Compound	System	Theory	Remark	Result
Y-doped wurtzite GaN with Y on 25% of cation sites	cell and ions relaxed to zero stress, single Ga₃₆Y₁₂N₄₈ SQS cell	r2SCAN+rVV10	not checked against measurements	static permittivity perpendicular to c (at fixed strain) 11.14; static permittivity along c (at fixed strain) 13.75
wurtzite GaN with Ca on 4.17% of the cation sites and Si on 4.17% of the cation sites	stress-free, one quasi-random Ga44Ca2Si2N48 cell	DFT-r2SCAN	not checked against measurements	static permittivity perpendicular to c (at fixed strain) 9.79; static permittivity along c (at fixed strain) 10.78
AlN (wurtzite), Ca content 8.33% and Si content 8.33% of cation sites	cell and ions relaxed to zero stress, single Al₄₀Ca₄Si₄N₄₈ SQS cell	DFT-HSE06	-	static permittivity perpendicular to c (at fixed strain) 8.32; static permittivity along c (at fixed strain) 9.87
wurtzite-structure GaN with an overall cation-site Sc fraction of 50% and the dopants filling adjacent cation layers along c in turn	Ga₂₄Sc₂₄N₄₈ supercell, zero stress	DFT (LDA)	not checked against measurements	static permittivity perpendicular to c (at fixed strain) 11.69; static permittivity along c (at fixed strain) 13.04
Ca-doped wurtzite ZnS with Ca on 16.7% of cation sites	cell and ions relaxed to zero stress, single Zn₄₀Ca₈S₄₈ SQS cell	DFT (LDA)	not checked against measurements	static permittivity perpendicular to c (at fixed strain) 8.80; static permittivity along c (at fixed strain) 10.14; optical permittivity perpendicular to c 5.83; optical permittivity along c 5.94
AlN (wurtzite), B content 4.17% and Lu content 4.17% of cation sites	cell and ions relaxed to zero stress, single Al₄₄B₂Lu₂N₄₈ SQS cell	DFT (LDA)	-	static permittivity perpendicular to c (at fixed strain) 8.55; static permittivity along c (at fixed strain) 9.94
wurtzite AlN with Sc on 33.3% of the cation sites	(0001) film at +2% biaxial strain, one quasi-random Al32Sc16N48 cell	DFT-r2SCAN	not checked against measurements	static permittivity perpendicular to c (at fixed strain) 9.76; static permittivity along c (at fixed strain) 14.81
Mg-doped wurtzite ZnO with Mg on 50% of cation sites	(0001) film, εxx = εyy = +2%, single SQS cell (Zn₂₄Mg₂₄O₄₈)	r2SCAN+rVV10	not checked against measurements	static permittivity perpendicular to c (at fixed strain) 6.89; static permittivity along c (at fixed strain) 8.63
La-doped wurtzite Al₀.₈₃Sc₀.₁₇N with La on 4.17% of cation sites	cell and ions relaxed to zero stress, single Al₃₈Sc₈La₂N₄₈ SQS cell	DFT-PBEsol	-	static permittivity perpendicular to c (at fixed strain) 10.08; static permittivity along c (at fixed strain) 12.56
Al₀.₆₇Sc₀.₃₃N (wurtzite), Ca content 2.08% and Hf content 2.08% of cation sites	cell and ions relaxed to zero stress, single Al₃₀Sc₁₆HfCaN₄₈ SQS cell	DFT (LDA)	-	static permittivity perpendicular to c (at fixed strain) 9.99; static permittivity along c (at fixed strain) 14.31
AlN (wurtzite), Ca content 4.17% and Ti content 4.17% of cation sites	cell and ions relaxed to zero stress, single Al₄₄Ca₂Ti₂N₄₈ SQS cell	DFT (LDA)	-	static permittivity perpendicular to c (at fixed strain) 8.64; static permittivity along c (at fixed strain) 10.51
wurtzite ZnO with Ca on 25% of the cation sites	stress-free, one quasi-random Zn36Ca12O48 cell	DFT-HSE06	not checked against measurements	static permittivity perpendicular to c (at fixed strain) 8.02; static permittivity along c (at fixed strain) 9.86
Er-doped wurtzite AlN with Er on 41.7% of cation sites	cell and ions relaxed to zero stress, single Al₂₈Er₂₀N₄₈ SQS cell	DFT-r2SCAN	-	static permittivity perpendicular to c (at fixed strain) 10.34; static permittivity along c (at fixed strain) 13.24
GaN (wurtzite), Mg content 25% and W content 8.33% of cation sites	cell and ions relaxed to zero stress, single Ga₃₂Mg₁₂W₄N₄₈ SQS cell	DFT-HSE06	not checked against measurements	static permittivity perpendicular to c (at fixed strain) 11.02; static permittivity along c (at fixed strain) 12.24
columnar-ordered Y-substituted wurtzite AlN (Y on 8.33% of cation sites, filled columns parallel to the c axis)	Al₄₄Y₄N₄₈ supercell, zero stress	r2SCAN+rVV10	-	static permittivity perpendicular to c (at fixed strain) 8.55; static permittivity along c (at fixed strain) 9.88
ZnO (wurtzite), Li content 25% and Sc content 25% of cation sites	cell and ions relaxed to zero stress, single Zn₂₄Li₁₂Sc₁₂O₄₈ SQS cell	DFT-PBEsol	not checked against measurements	static permittivity perpendicular to c (at fixed strain) 9.49; static permittivity along c (at fixed strain) 16.85